Computed values

Tc2KCs3O8 (C2/m) by r2SCAN => energy separation between the spin-up and spin-down valence band maxima 3.39 eV, conduction band edge splitting ΔE_c between spin channels 0.40 eV
NbP2O7 (P21) by r2SCAN => energy separation between the spin-up and spin-down valence band maxima 3.57 eV, conduction band edge splitting ΔE_c between spin channels 0.51 eV
CrMnYO6 (P-31c) by r²SCAN+U => energy separation between the spin-up and spin-down valence band maxima 0.87 eV, conduction band edge splitting ΔE_c between spin channels 1.28 eV
Np3LiK2S8 (P1) by r²SCAN+rVV10 => energy separation between the spin-up and spin-down valence band maxima 0.76 eV, conduction band edge splitting ΔE_c between spin channels 1.08 eV
GdMnO3 (Pnma) by r²SCAN+U => energy separation between the spin-up and spin-down valence band maxima 1.65 eV, conduction band edge splitting ΔE_c between spin channels 1.94 eV
Ra2NpS4 (Pbam) by r²SCAN+rVV10 => energy separation between the spin-up and spin-down valence band maxima 0.78 eV, conduction band edge splitting ΔE_c between spin channels 0.92 eV
CoFeCm2O6 (P21/c) by r²SCAN+U => energy separation between the spin-up and spin-down valence band maxima 0.46 eV, conduction band edge splitting ΔE_c between spin channels 0.43 eV
USrLi2F8 (I-4) by r²SCAN+U => energy separation between the spin-up and spin-down valence band maxima 3.39 eV, conduction band edge splitting ΔE_c between spin channels 1.01 eV
Rb3Ca2PuO6 (C2/m) by r²SCAN+U => energy separation between the spin-up and spin-down valence band maxima 0.75 eV, conduction band edge splitting ΔE_c between spin channels 0.41 eV
YCeS3 (Pnma) by r2SCAN => energy separation between the spin-up and spin-down valence band maxima 1.09 eV, conduction band edge splitting ΔE_c between spin channels 0.01 eV
MnFr2F6 (Fm-3m) by r²SCAN+U => energy separation between the spin-up and spin-down valence band maxima 0.50 eV, conduction band edge splitting ΔE_c between spin channels 0.67 eV
Tl3Ce2YSe6 (C2/m) by r²SCAN+rVV10 => energy separation between the spin-up and spin-down valence band maxima 0.54 eV, conduction band edge splitting ΔE_c between spin channels 0.35 eV
MnTl6I8 (P-31m) by r²SCAN+U+rVV10 => energy separation between the spin-up and spin-down valence band maxima 0.16 eV, conduction band edge splitting ΔE_c between spin channels 0.21 eV
Gd3NSe3 (Pnma) by r2SCAN => energy separation between the spin-up and spin-down valence band maxima 0.09 eV, conduction band edge splitting ΔE_c between spin channels 0.01 eV
Cs2CuBr2Cl2 (Cmce) by r²SCAN+U+rVV10 => energy separation between the spin-up and spin-down valence band maxima 0.26 eV, conduction band edge splitting ΔE_c between spin channels 3.21 eV
YbKRb2F6 (P21/c) by r2SCAN => energy separation between the spin-up and spin-down valence band maxima 0.98 eV, conduction band edge splitting ΔE_c between spin channels 3.85 eV